With r2SCAN+rVV10, we obtain for amorphous Zr63Hf32La5 oxide (remark: a learned potential made the glass; this method failed its lab check; its conductivities tend to be low) a κ at 300 K in the Allen-Feldman model of 0.929 W/m·K and an α(300 K) of 0.370 mm²/s. Calculations on amorphous Ge35Se48Te17 with r2SCAN+rVV10 (remark: a learned potential made the glass; this method failed its lab check; its conductivities tend to be low) yield a κ at 300 K in the Allen-Feldman model of 0.152 W/m·K and an α(300 K) of 0.119 mm²/s. With r2SCAN+rVV10, we obtain for amorphous Ti0.42Al0.29Hf0.29O1.855 (remark: a learned potential made the glass; this method failed its lab check; its conductivities tend to be low) a κ at 300 K in the Allen-Feldman model of 0.996 W/m·K and an α(300 K) of 0.390 mm²/s. With r2SCAN+rVV10, we obtain for amorphous Si0.62B0.21Zr0.17O1.895 (remark: a learned potential made the glass; this method failed its lab check; its conductivities tend to be low) a κ at 300 K in the Allen-Feldman model of 0.723 W/m·K and an α(300 K) of 0.413 mm²/s. Calculations on amorphous Ge0.17Te0.63Se0.2 with r2SCAN+rVV10 (remark: a learned potential made the glass; this method failed its lab check; its conductivities tend to be low) yield a κ at 300 K in the Allen-Feldman model of 0.122 W/m·K and an α(300 K) of 0.106 mm²/s. Calculations on amorphous Hf0.79La0.21O1.9 with r2SCAN+rVV10 (remark: a learned potential made the glass; this method failed its lab check; its conductivities tend to be low) yield a κ at 300 K in the Allen-Feldman model of 0.798 W/m·K and an α(300 K) of 0.328 mm²/s. With r2SCAN+rVV10, we obtain for amorphous Si3N4–AlN (62.5 mol% Si3N4, 37.5 mol% AlN) (remark: a learned potential made the glass; this method failed its lab check; its conductivities tend to be low) a κ at 300 K in the Allen-Feldman model of 1.49 W/m·K and an α(300 K) of 0.708 mm²/s. Calculations on amorphous Hf73Lu16Al11 oxide with r2SCAN+rVV10 (remark: a learned potential made the glass; this method failed its lab check; its conductivities tend to be low) yield a κ at 300 K in the Allen-Feldman model of 0.805 W/m·K and an α(300 K) of 0.321 mm²/s.